crystal, space group, system, theory, remark, separation between the strontium atom and each of its 6 nearest oxygen atoms [Å], radial force constant kr between Sr and each of its 6 nearest O neighbours [eV/Å²]
ZnInGaO4, "R3m, no. 160", "strontium-on-indium substitution (SrIn), ordered model, charge -1", DFT-HSE06, its small supercell probably lowers the symmetry, 2.41, 3.5